Calculated properties

amorphous SiO2 with a methylated surface, used as a model of SiOCH, having 2.8 Si-CH3 and 1.4 OH per square nanometer, reaction CF3C2H4SH → C3H4F3S* + H* (by S-H scission, opening one of the surface's Si-O bonds), 1.45 nm² surface unit cell by rev-vdW-DF2//r2SCAN+rVV10 (remark: r2SCAN+rVV10 missed its lab check on barriers; one patch of a glass that a learned potential made; the slab may have a lower form) → activation barrier (from the adsorbed state) 1.42 eV, transition-state energy (relative to the separated reactants) 0.77 eV
Si(111), with one F on each top Si atom, etch step (*Si)3SiF + HCl(g) → (*Si)2SiClF + *SiH (HCl breaking the Si-Si back bond), 1.15 nm² cell by HSE06-D3(BJ)//r2SCAN+rVV10 with a ωB97M-V cluster correction (remark: r2SCAN+rVV10 missed its lab check on barriers) → activation barrier (from the adsorbed state) 2.11 eV, transition-state energy (relative to the separated reactants) 2.01 eV, reverse barrier 2.17 eV, overall barrier (largest rise from any state to a later one) 2.11 eV